Within r²SCAN, an O atom (bonded to 1 Ga and 2 Zn; 3.56 Å from the defect) at interstitial H (charge -1; as a hydroxyl; nearest metals Ga at 2.3 Å, Zn at 2.4 Å, Zn at 2.6 Å, Zn at 2.7 Å and Zn at 2.9 Å) in a-GaZnO (Ga:Zn = 1:1) (remark: not checked against measurements; a learned potential made the glass; metals trap two of the electrons; without the cell's charged background, about 0.2 eV higher per unit of positive charge; with the core hole its sign may differ) is found to have an initial-state O 1s core-level shift (CLS) from the mean O binding energy in the defect-free film of -0.38 eV and an initial-state contribution to the O 1s binding energy shift, referenced to the same atom with no defect present of -0.02 eV.

diamond-structure Si (Fd-3m) in which Ti replaces 0.781% of the atoms (N_Ti = 3.9×10²⁰ cm⁻³) (periodically repeated neutral dopants, lattice constants fixed at the undoped r2SCAN values, no SOC) was studied in HSE06 on r2SCAN geometries (remark: this method missed its lab check), where its calculated ΔEg on doping (host-like band edges) equals 0.015 eV.

An O atom (bonded to 2 In and 1 Ga; 2.45 Å from the defect) at interstitial H (charge -1; as H on metal; nearest metals Ga at 1.6 Å, Zn at 1.8 Å, In at 2.5 Å, Zn at 2.7 Å and Ga at 3.1 Å) in amorphous indium gallium zinc oxide with an atomic ratio of In:Ga:Zn = 4:1:1 was studied in r²SCAN (remark: not checked against measurements; a learned potential made the glass; usually not the lowest form at this charge; includes a lasting rearrangement of the glass; without the cell's charged background, about 0.2 eV higher per unit of positive charge; with the core hole its sign may differ), where its initial-state O 1s core-level shift (CLS) from the mean O binding energy in the defect-free film equals -0.12 eV and its initial-state contribution to the O 1s binding energy shift, referenced to the same atom with no defect present equals 0.04 eV.

CH3NCH2 adsorbed on Si-terminated NbSi2(10-12) precovered with 5.9 N per nm² (1.53 nm² cell) was studied in rev-vdW-DF2 (remark: this method missed its lab check on clean surfaces; the surface itself rearranges; the layer rearranges into a lower form than its reference), where its E_ads (negative if bound) equals -2.08 eV and its change in E_ads with respect to the pristine surface (positive = less strongly bound) equals -0.23 eV.

Within r2SCAN+rVV10, the band of the antisymmetric deformation of CH3 bonded to N (2 modes per cell) at the reacting site after the step O-H* + (O)2Hf(NEtMe)2* → (O)3Hf(NEtMe)* + HNEtMe (earlier: Hf(NEtMe)4 binds at O-H and loses NEtMe as HNEtMe, then the grafted group loses NEtMe as HNEtMe to another O-H) on SiO2 (amorphous, surface OH: 4.1 nm⁻²) (lateral cell size 1.5 nm²) (remark: such values missed their lab check in r2SCAN+rVV10; one small patch, and a learned potential made the glass; the product may have lower forms) is found to have an intensity-weighted ⟨ν̃_harm⟩ of 1491 cm⁻¹ and a harmonic frequency with H replaced by D of 1070 cm⁻¹.

Within HSE06 on r2SCAN geometries, orthorhombic Pmc2₁ MgZnO2 with H at 1.3×10²¹ cm⁻³ on 3.12% of O sites (ordered alloy, periodic array of neutral dopants, site beside 2 Mg and 2 Zn, at the undoped r2SCAN lattice, site symmetry m, no spin-orbit coupling) (remark: not checked against measurements; another form is close in energy, and other methods may prefer it) is found to have a doped-to-undoped band velocity ratio at the Fermi surface, corrected for supercell band folding of 0.82, an unfolded spectral weight at the Fermi wave vector kF of 78 %, a H-derived fraction of the band at the Fermi level EF of 0.9 % and a site-projected band weight at the Fermi surface (replaced atom, before doping) of 2.0 %.

N in an interstitial position (N_{i}) in wurtzite ZnO (No. 186) (within the relaxation time approximation at 300 K, 1 × 10^20 defects per cm^3, each with charge +1 and 2 unpaired electrons, no scattering by free carriers) was studied in PBEsol (partly with r2SCAN force constants) + T-matrix and Boltzmann transport (remark: the same calculation in r2SCAN missed its lab check on dopants that give free carriers; the defect's scattering is probably a little low; leaves out scattering by the defect's spin or reorientation; from a small supercell, whose images affect the defect strongly), where its cut-off frequency below which phonon modes account for 50% of the lattice heat conduction equals 1.8 THz and its phonon mean free path (MFP) at which cumulative κ reaches 50% of the total equals 150 nm.

Within LAK on r2SCAN geometries, Pb-substituted InGaZnO4 (R3m, 25% of the Ga sublattice, 3.1×10²¹ cm⁻³) (crystalline, Ga and Zn in distinct layers, ordered neutral dopants, lattice constants fixed at pristine r2SCAN values, SOC neglected) (remark: not checked against measurements; its carriers are neither clearly free nor bound) is found to have a doping-induced valence band edge shift (aligned at the host cores) of -0.010 eV, a spectral weight PKm(k) of the valence band edge state of 92 %, a Pb character of the VBM of 0.2 % and a valence band edge spin splitting (minority minus majority) of 0.030 eV.